[GFN1-xTB (tight binding)] ordered Ge₀.₂₅Si₀.₇₅ in #148, +0.5% equibiaxial strain in (0001): average DOS within approximately ±0.2 eV of the Fermi level = 0.136 states/eV per atom, ΔE vs. the undeformed cell = 0.412 meV atom⁻¹, mean in-plane stress σ∥ (positive = tensile) = 0.660 GPa
[HSE] Y4Ir2AgAuC2 in I4/mmm: average DOS within approximately ±0.2 eV of the Fermi level = 0.235 states/eV per atom
[r²SCAN] tetragonal diplatinum silicide: average DOS within approximately ±0.2 eV of the Fermi level = 0.236 states/eV per atom, mean Fermi velocity ⟨vF⟩ = 11.14 10⁵ m/s
[MS1] NbAuB in #189, cell parameters taken from NbNiB: average DOS within approximately ±0.2 eV of the Fermi level = 0.458 states/eV per atom
[r²SCAN] LaY3Sb2Se2 in Pm, -1% biaxial strain in the (100) plane: average DOS within approximately ±0.2 eV of the Fermi level = 0.397 states/eV per atom, ΔE vs. the undeformed cell = 1.816 meV atom⁻¹, mean in-plane stress σ∥ (positive = tensile) = -1.037 GPa
[GGA-PBEsol] Mg2CoSn in P63/mmc: average DOS within approximately ±0.2 eV of the Fermi level = 0.571 states/eV per atom, Hill-averaged shear modulus GH = 44.80 GPa, Young's modulus (Voigt–Reuss–Hill average) = 113.2 GPa, second-order elastic constant C11 = 161.8 GPa, second-order elastic constant C12 = 85.50 GPa, second-order elastic constant C13 = 36.46 GPa
[HSE] Ag6InSn in Fm-3m: average DOS within approximately ±0.2 eV of the Fermi level = 0.216 states/eV per atom
[r2SCAN+rVV10] Sc₃Pd₂Au in #123: average DOS within approximately ±0.2 eV of the Fermi level = 0.642 states/eV per atom